P2<sub>1</sub>/c La<sub>2</sub>SiO<sub>5</sub> (100) with a Pmc2<sub>1</sub> ScAlN<sub>2</sub> (110) [wurtzite (10-10)] overlayer by r2SCAN+rVV10 with HSE06 band edges => valence-band offset (ScAlN<sub>2</sub> minus La<sub>2</sub>SiO<sub>5</sub>) 1.56 eV, conduction-band offset (ScAlN<sub>2</sub> minus La<sub>2</sub>SiO<sub>5</sub>) -0.474 eV
F-43m ZnSe (110) with a Cm ScAl<sub>3</sub>N<sub>4</sub> (010) [wurtzite (11-20)] overlayer by r2SCAN+rVV10 with HSE06 band edges => valence-band offset (ScAl<sub>3</sub>N<sub>4</sub> minus ZnSe) -0.794 eV, conduction-band offset (ScAl<sub>3</sub>N<sub>4</sub> minus ZnSe) 1.90 eV
R-3m NaLuS<sub>2</sub> (0001) with a P6<sub>3</sub>/m Si<sub>3</sub>N<sub>4</sub> (0001) overlayer by r2SCAN+rVV10 with HSE06 band edges => valence-band offset (Si<sub>3</sub>N<sub>4</sub> minus NaLuS<sub>2</sub>) 0.732 eV, conduction-band offset (Si<sub>3</sub>N<sub>4</sub> minus NaLuS<sub>2</sub>) 3.27 eV
R-3c Al<sub>2</sub>O<sub>3</sub> (01-12) with a P-3m1 CaZn<sub>2</sub>As<sub>2</sub> (0001) overlayer, lattice match 2 by r2SCAN+rVV10 with HSE06 band edges => valence-band offset (CaZn<sub>2</sub>As<sub>2</sub> minus Al<sub>2</sub>O<sub>3</sub>) 4.10 eV, conduction-band offset (CaZn<sub>2</sub>As<sub>2</sub> minus Al<sub>2</sub>O<sub>3</sub>) -2.88 eV
C2/m Ga<sub>4</sub>GeO<sub>8</sub> (001) with a Fm-3m PbS (100) overlayer by r2SCAN+rVV10 with HSE06 band edges => valence-band offset (PbS minus Ga<sub>4</sub>GeO<sub>8</sub>) 3.32 eV, conduction-band offset (PbS minus Ga<sub>4</sub>GeO<sub>8</sub>) -0.489 eV
R-3m RbLaS2(10-14) on P212121 BeO2H2(011) by r2SCAN+rVV10 with HSE06 band edges => valence-band offset (RbLaS<sub>2</sub> minus BeO<sub>2</sub>H<sub>2</sub>) 2.73 eV, conduction-band offset (RbLaS<sub>2</sub> minus BeO<sub>2</sub>H<sub>2</sub>) -1.44 eV
I4/mmm CsAuCl<sub>3</sub> (112) with an Ia-3 Dy<sub>2</sub>O<sub>3</sub> (110) overlayer by r2SCAN+rVV10 with HSE06 band edges (remark: 4f levels left out) => valence-band offset (Dy<sub>2</sub>O<sub>3</sub> minus CsAuCl<sub>3</sub>) -0.146 eV, conduction-band offset (Dy<sub>2</sub>O<sub>3</sub> minus CsAuCl<sub>3</sub>) 4.51 eV
R-3m B (11-20) with a F-43m TiCoSb (110) overlayer by r2SCAN+rVV10 with HSE06 band edges => valence-band offset (TiCoSb minus B) -0.766 eV, conduction-band offset (TiCoSb minus B) -1.42 eV